| Formula | Space group | Case | Theory | Result |
|---|---|---|---|---|
| AgMo | #166 | - | DFT (LDA) | density of states N(E) averaged over approximately EF ± 0.2 eV 0.753 states/eV per atom; avg. Fermi velocity vF 5.922 10⁵ m/s |
| GaInNSb | #160 | - | r2SCAN+D3(BJ) | density of states N(E) averaged over approximately EF ± 0.2 eV 0.154 states/eV per atom |
| Ni2PAs | #187 | under biaxial strain of +2% in the (0001) plane | DFT-PBEsol | density of states N(E) averaged over approximately EF ± 0.2 eV 0.561 states/eV per atom; energy relative to the unstrained structure 8.704 meV atom⁻¹; mean biaxial stress (tension positive) 5.277 GPa |
| CsCl-type InRh | #221 | - | rev-vdW-DF2 | density of states N(E) averaged over approximately EF ± 0.2 eV 0.597 states/eV per atom; avg. Fermi velocity vF 3.910 10⁵ m/s |
| Zn6AgAu | #166 | - | DFT-PBE | density of states N(E) averaged over approximately EF ± 0.2 eV 0.221 states/eV per atom |
| HfTiN2 | P-6m2 | - | DFT (r2SCAN) | density of states N(E) averaged over approximately EF ± 0.2 eV 0.275 states/eV per atom |
| VTiSi4 | #38 | +3% axial strain in the [001] direction | revTPSS | density of states N(E) averaged over approximately EF ± 0.2 eV 0.516 states/eV per atom |
| Ti2CN | #59 | +1.6% [100] uniaxial strain, lateral dimensions fixed | DFT-PBEsol | density of states N(E) averaged over approximately EF ± 0.2 eV 0.288 states/eV per atom; energy relative to the unstrained structure 4.004 meV atom⁻¹; σ (uniaxial, tension positive) 8.468 GPa |
| Ta5Nb | P2/m | +0.5% biaxial strain in the (001) plane | DFT-PBE | density of states N(E) averaged over approximately EF ± 0.2 eV 1.330 states/eV per atom |
| Ga2PdLu | #65 | at the lattice parameters of LaPdGa2 | DFT (r2SCAN) | density of states N(E) averaged over approximately EF ± 0.2 eV 0.439 states/eV per atom |
| PdCo3 | #12 | under biaxial strain of +0.75% in the (001) plane | DFT-PBEsol | density of states N(E) averaged over approximately EF ± 0.2 eV 1.008 states/eV per atom; spin polarization P close to the Fermi level -72.10 %; max. atomic spin moment ms 1.739 Bohr magnetons |
| MoW4N5 | #38 | - | DFT-PBEsol | density of states N(E) averaged over approximately EF ± 0.2 eV 0.526 states/eV per atom |
| Ti2SbAsTe5 | #156 | - | LAK | density of states N(E) averaged over approximately EF ± 0.2 eV 0.737 states/eV per atom |
| SbBiCl4I4 | Pmmm | on the lattice of SbNbCl4I4 | PBE+D3(BJ) | density of states N(E) averaged over approximately EF ± 0.2 eV 0.466 states/eV per atom |
| AlB3N3Sb | Pmm2 | - | TPSS | density of states N(E) averaged over approximately EF ± 0.2 eV 0.107 states/eV per atom |
| Be | #194 | - | revPBE | density of states N(E) averaged over approximately EF ± 0.2 eV 0.060 states/eV per atom |